{"formula": "Cl on O's site in amorphous InGaZnO4", "case": "charge -1, as a chloride ion, with two electrons trapped near it, with Cl bonded to Zn at 2.30 Å, In at 2.52 Å, In at 2.54 Å, In at 2.82 Å", "xc": "DFT (r2SCAN)", "remark": "a learned potential made the glass; in a larger cell the conduction band may take its electrons", "highest harmonic frequency from a partial Hessian of the defect atoms only [cm⁻¹]": 308, "Bader partial charge on that chlorine [e]": -0.67}